Calculated properties

crystal	case	method	remark	result
P21/c HfO₂ with 6.25% of the cations replaced by Er, charge-balanced by O vacancies at 1.56% site concentration	σ = 0, single SQS configuration, Hf₃₀Er₂O₆₃	HSE	not checked against measurements	mean optical dielectric constant 4.20
pair of neutral S and Ag atoms in vacuum	lowest electronic state found, relative to the separated-atom limit	scalar-relativistic ωB97M-V	not checked against measurements	V(r = 0.25 Å) 8055.8 eV; V(r = 0.3 Å) 5355.8 eV; V(r = 0.35 Å) 3715.5 eV; V(r = 0.4 Å) 2597.4 eV; V(r = 0.45 Å) 1862.6 eV; V(r = 0.5 Å) 1372.3 eV
fluorinated wurtzite ZnO(0001), with 5.6 bridging F per nm²	surface Zn atom (bonded to 3 O and F; 1.3 Å below the surface's top heavy atom; one of 6 alike)	HSE06 ΔSCF on r2SCAN+rVV10 geometries	its lab check passed, but had no case like this; the slab has an unscreened polarization field; its calibration, in a metal, may not carry over	vacuum-referenced Zn 2p3/2 core-level binding energy calibrated against one experimental peak 1027.17 eV
H solute atom at the [11̄0]-axis Σ3 symmetric tilt CSL boundary on the (111) plane of bcc Mo	area per solute atom of 0.69 nm²	GGA-PBEsol	the same calculation in r2SCAN missed its lab check	lowest segregation energy, referenced to an interstitial site in bulk Mo (negative values favour segregation) -0.98 eV
gaseous SbH2(NMe2)	name: (dimethylamido)dihydridoantimony	ωB97M-V//ωB97X-D3(BJ)	-	N 2p character of the orbital vacated on vertical ionization 70 %; H 1s character of the orbital vacated on vertical ionization 22 %; hole-orbital RMS radius (vertical ionisation) 1.6 Å
t-zirconia	tungsten dopant on a zirconium site	HSE	-	r_min(W–O), charge state q = -4 1.92 Å; W displacement from the ideal lattice site, charge state -4 0.71 Å
(Mg, F)-codoped TiO₂ in the α-PbO₂ structure (1 Mg_Ti + 2 F_O in 8 f.u.)	lowest-energy config. found, stress σ = 0	LDA	the same calculation in r2SCAN+rVV10 missed its lab check; these methods wrongly put other TiO2 phases below rutile; the α-PbO2-type cell's phonons weren't tested	ΔE_tot w.r.t. the rutile-type phase -7.6 meV per formula unit
e + SiHCl₂ → H + SiCl₂+ + 2e (dissociative ionization, gas phase)	-	PBE0-D3(BJ)//ωB97X-D3(BJ)	not checked against measurements	thermodynamic threshold energy at 0 K 11.52 eV